{"formula": "amorphous MoO3 with 4.1 OH per nm² (a model of molybdenum's native oxide)", "case": "(2,4-dimethylpentadienyl)(ethylcyclopentadienyl)ruthenium adsorbed, 1.46 nm² cell", "xc": "r²SCAN+rVV10", "remark": "an electron probably moves on adsorption; its electronic state is in doubt; one patch of a glass that a learned potential made; the adsorbed molecule is an ion", "Δμ_z of the cell on adsorption, with z along the outward normal and positive meaning positive end outward [e Å]": 1.48, "zero-point energy correction to the adsorption energy [eV]": 0.05, "adsorption entropy from harmonic vibrational frequencies at 250 °C and 1 bar [J/(mol K)]": -184}